{"formula": "CsMoCl3", "sg": "Cmcm", "xc": "r2SCAN+U+rVV10", "formation energy [eV per atom]": -1.55}
{"formula": "KMo2O6", "sg": "P4/mmm", "xc": "r2SCAN", "volume [Å³ per atom]": 12.7}
{"formula": "AgPbF8", "sg": "P-1", "xc": "r2SCAN", "formation energy [eV per atom]": -1.45}
{"formula": "RbNaSiF6", "sg": "F-43m", "xc": "PBEsol, at 300 K with vibrations", "volume at 300 K with vibrations by PBEsol [Å³ per atom]": 15.37}